First-principles data

Crystal & Case & Method & Remark & Result \\
\hline
fluorinated alpha-Al$_{2}$O$_{3}$(0001), 15.3 F/nm² & ligand transfer F* + CCl4 → Cl* + CFCl3, which hands Cl to a top Al atom (originally bonded to 3 O and 3 F), periodic surface cell, 1.37 nm² in area & rev-vdW-DF2//r2SCAN+rVV10 & not checked against measurements; a surface atom is also pulled from its site & reaction energy to the adsorbed products, referenced to the separated reactants, excluding desorption 2.05 eV \\
hydroxylated ($\bar{1}$11) surface of monoclinic ZrO$_{2}$, with 4.5 bridging OH groups per nm² & reaction O-H* + Ru(EtCp)2 → O-Ru(EtCp)* + EtCpH (Ru(EtCp)2 = bis(ethylcyclopentadienyl)ruthenium) at a full inhibitor layer of acetylacetone (enol) (bound by Hacac + OH* → C5H7O2* + H2O; 3.0 per nm²), less one molecule per cell,, 1.33 nm² of surface per supercell & HSE06-D3(BJ)//r2SCAN+rVV10 & not checked against measurements; the reference layer relaxed to a lower form & ΔE, separated reactants → adsorbed products 1.18 eV; reaction energy to the fully separated products, referenced to the separated reactants 1.19 eV \\
the reaction cyclo[CH2CH2CH2CHCH]* → cyclo[CH2CH2CHCHCH]* + H* on Ru(0001) & - & optB88-vdW//rev-vdW-DF2 & not checked against measurements & ΔE$_{rxn}$ (species adsorbed separately) -0.34 eV \\
the reaction MoCl4* + BH2* → MoCl3* + BH2Cl* on Mo(110) & - & optB88-vdW//rev-vdW-DF2 & this method puts whole depositions too far uphill & ΔE$_{rxn}$ (species adsorbed separately) 1.15 eV \\